We ran HSE on HI₅Li₄ in Cm and found that its calculated minimum direct band gap is 4.03 eV, its calculated electronic band gap Eg with SOC included is 3.67 eV and its calculated smallest same-k valence-to-conduction gap with SOC is 3.71 eV.
When B₂K₂MoO₆ in P1̄ is calculated with HSE, the calculated minimum direct band gap is 1.88 eV.
When Cs6CdF8 in R-3 is calculated with r²SCAN, the calculated minimum direct band gap is 5.67 eV.
We ran HSE on Fe2Se3 in C2/m and found that its calculated minimum direct band gap is 0.33 eV.
We ran r²SCAN+rVV10 on beta-palladium(II) chloride and found that its calculated minimum direct band gap is 1.38 eV.
We ran HSE on FrH₈N₃ in C222₁ and found that its calculated minimum direct band gap is 3.38 eV, its calculated electronic band gap Eg with SOC included is 3.38 eV and its calculated smallest same-k valence-to-conduction gap with SOC is 3.38 eV.
We ran HSE on germanium dichloride in C2/c and found that its calculated minimum direct band gap is 2.96 eV and its calculated electronic band gap Eg with SOC included is 2.95 eV.
When NaTcF6 in R-3 is calculated with r²SCAN, the calculated minimum direct band gap is 0.43 eV.
We ran HSE on PoRb in Pbam and found that its calculated minimum direct band gap is 1.28 eV, its calculated electronic band gap Eg with SOC included is 0.88 eV and its calculated smallest same-k valence-to-conduction gap with SOC is 0.95 eV.
We ran HSE on LiMnAlF6 in P-31c and found that its calculated minimum direct band gap is 6.79 eV.
We ran GW (G0W0@r²SCAN) on CaO₅SiSn in C2/c and found that its calculated minimum direct band gap is 6.44 eV, its spectral weight of the quasiparticle peak at the VBM is 0.79, its quasiparticle renormalization factor Z at the CBM is 0.85, its calculated electronic band gap Eg with SOC included is 6.35 eV and its calculated smallest same-k valence-to-conduction gap with SOC is 6.44 eV.
When FeH₂I₅ in P2₁/m is calculated with r²SCAN+U+rVV10, the calculated minimum direct band gap is 1.26 eV and the calculated electronic band gap Eg with SOC included is 0.99 eV.